Calculated properties

compound; case; method; remark; result
reconstructed hydroxylated tetragonal SrTiO3(001), SrO-terminated, with OH bridging two Sr and lattice OH, after replacing 0.8 OH per nm² by F; reaction OH(surface) + HF(g) → F(surface) + H2O(g), A = 1.21 nm² per surface cell; r²SCAN+rVV10; not checked against measurements; mean reaction energy (from zero up to this coverage) -0.81 eV
F-covered Rh(100) at a coverage of 20.9 F atoms/nm², starting from the clean surface; reaction 1/2 F2(g) → F(surface), A = 1.15 nm² per surface cell; rev-vdW-DF2//r²SCAN+rVV10; "r2SCAN+rVV10 missed its lab check; a rebuilt layer, which a real surface needn't reach; its electronic state is in doubt; r2SCAN+rVV10's magnetism here may be an artefact"; "mean reaction energy (from zero up to this coverage) -2.26 eV; mean reaction energy (from 13.9 per nm² up to this coverage) -1.81 eV"